compound & symmetry & functional & result \\
\hline
Sr$_8$Fe$_3$N$_8$ & C2/m & r²SCAN & density 4.56 g/cm³; energy above competing phases 13 meV/atom; cohesive energy 4.29 eV/atom; states at Fermi level 0.25 per eV per atom \\
RbAgUS$_3$ & Cmcm & r²SCAN & density 5.51 g/cm³; cohesive energy 4.41 eV/atom \\
Ba$_3$Ga$_4$Ge$_2$H$_4$ & P3m1 & r²SCAN & density 5.38 g/cm³; energy above competing phases 8 meV/atom; states at Fermi level 0.02 per eV per atom \\
KBOS & Cmc2$_1$ & GGA-PBE & density 1.90 g/cm³; energy above competing phases 20 meV/atom; cohesive energy 4.93 eV/atom \\